Simulation summary

Task: estimate the r2SCAN with HSE06 band edges result for MgY/4H-SiC(0001) (remark: this method failed its lab check).
Answer: Schottky barrier to the conduction band 1.08 eV and Schottky barrier to the valence band 2.06 eV

Q: What does r2SCAN+rVV10 give for CuRhO2(01-12) [R-3m] on Cu2ZnSiTe4(001) [I-42m]?
A: The work of separation W_sep is 1.00 J/m2, the minimum interfacial distance is 1.97 Å and the interface dipole Δ is 0.47 eV.

Q: What does r2SCAN meta-GGA give for Ca2N/AlGaN2(000-1)?
A: The interfacial energy is 0.82 J/m2.

Q: What does r2SCAN+rVV10 give for Te2O5(10-1) [P2_1] on BaSe3(101) [P-42_1m]?
A: The work of separation W_sep is 0.78 J/m2, the minimum interfacial distance is 1.80 Å and the interface dipole Δ is 1.04 eV.

Q: What does r2SCAN+rVV10 give for Tl(0001) on Sr-ended SrHfO3(010) (orthorhombic perovskite structure) (remark: this method failed a lab check: a work of adhesion's change between two substrates)?
A: The work of separation W_sep is 0.58 J/m2, the metal–substrate work of adhesion Wa (not exceeding 2σ_metal) is 0.58 J/m2 and the Young contact angle θY is 76 degrees.

Q: What does r2SCAN+rVV10 give for PbZrO3(001) [Pbam] (distorted by relaxation) on WN(10-12) [P-6m2] (remark: it rests on a soft mode; this method missed its lab check)?
A: The out-of-plane static εr of the film is 86.6.

Task: estimate the a dielectric-dependent hybrid+SOC result for an AgTa0.25Sb0.75O3/YScO3 heterostructure on a (001) KTaO3 substrate.
Answer: valence-band offset (first layer minus the second layer) 0.513 eV, calculated band gap Eg of the first layer 1.882 eV and calculated band gap Eg of the second layer 6.529 eV

Task: estimate the HSE06 hybrid DFT result for InGaAs2(112) [P-4m2] [zincblende (110)] with a CuBr(110) [F-43m] overlayer (remark: not checked against measurements).
Answer: valence-band offset (film minus the substrate) -0.45 eV and conduction-band offset (film minus the substrate) 1.14 eV

Q: What does r2SCAN with HSE06 band edges give for Cu/Si(111)?
A: The Schottky barrier to the conduction band is 0.71 eV and the Schottky barrier to the valence band is 0.41 eV.
In the lab, Cu on Si shows a Schottky barrier for electrons of 0.69 eV (single crystal, (111) face, n-type, chemically prepared surface with residual oxide, after aging, capacitance-voltage) and a Schottky barrier for holes of 0.46 eV (p-type, etched surface).

Task: estimate the r2SCAN+rVV10 with HSE06 band edges result for Th(100) [Fm-3m] on Ba2Bi2O5(011) [P2_1/c] (remark: this method failed a lab check: a barrier's change between two metals on one substrate).
Answer: Schottky barrier to the conduction band 0.24 eV and Schottky barrier to the valence band 2.49 eV

Q: What does r2SCAN+rVV10 with HSE06 band edges give for AlP(100) [F-43m] with a Li2CeP2(10-11) [P-3m1] overlayer?
A: The valence-band offset (film minus the substrate) is 0.14 eV and the conduction-band offset (film minus the substrate) is -0.69 eV.

Q: What does r2SCAN meta-GGA give for Os3Ru/Al2O3 (remark: a learned potential made the glass)?
A: The vacuum WF of the gate electrode with the dielectric removed is 4.704 eV and the unrelaxed W_sep is 1.635 J/m2.